Computed values

- CaFe2PSi (I4mm), neutral vacancy on the Ca sublattice, cell size N_atoms = 25: MS1 (remark: doubtful: the cells may be in different spin or electronic states, so their differences needn't come from the stated change) electronic density of states near the Fermi level (within about 0.4 eV) 0.347 states/eV per atom, net spin magnetic moment per cell 9.738 μB